According to PBEsol, Rb2As2Cl3F5 [No. 1] (remark: doubtful: the cell and its end members may not have kept one structure) has a mixing energy relative to RbAsF4 and RbAsCl4 in the C2 structure of 0.681 meV atom⁻¹.